GaAs (F-43m) with Hg on 3.12% of the Ga sites (6.9×10²⁰ cm⁻³), periodic array of neutral dopants, at the undoped r2SCAN lattice
functional: r²SCAN
remark: the same calculation in HSE06 missed its lab check
change from spin-orbit coupling in the optical effective mass (undoped host with as many holes in rigid bands): 23 %

InAlP2 (P-4m2) with C on 1.56% of the P sites (3.4×10²⁰ cm⁻³), ordered alloy, periodic array of neutral dopants, at the undoped r2SCAN lattice
functional: r²SCAN
remark: the same calculation in HSE06 missed its lab check
change from spin-orbit coupling in the optical effective mass (undoped host with as many holes in rigid bands): 3 %

InN:Si (P6₃mc) with [Si] = 8.9×10²⁰ cm⁻³ (2.78% of In sites), periodically repeated neutral dopants, lattice constants fixed at the undoped r2SCAN values
functional: r²SCAN
remark: the same calculation in HSE06 missed its lab check
change from spin-orbit coupling in the optical effective mass (undoped host with as many electrons in rigid bands): 0.0 %

2H-MoSe2 (P63/mmc) with Cl on 2.08% of the Se sites (6.7×10²⁰ cm⁻³), bulk layered crystal, periodic array of neutral dopants, at the undoped r2SCAN+rVV10 lattice, site symmetry 3m
functional: r²SCAN on r²SCAN+rVV10 geometries
remark: the same calculation in HSE06 missed its lab check; another form is close in energy, and other methods may prefer it
change from spin-orbit coupling in the optical effective mass (undoped host with as many electrons in rigid bands): 0.0 %

C2/m β-Ga2O3 with 4.17% Ta-for-Ga substitution (1.6×10²¹ dopants per cm³), dopants neutral and periodically repeated, 6-fold coordinated by O, cell held at the undoped r2SCAN lattice, Wyckoff site symmetry m
functional: r²SCAN
remark: the same calculation in HSE06 missed its lab check
change from spin-orbit coupling in the optical effective mass (undoped host with as many electrons in rigid bands): 0.0 %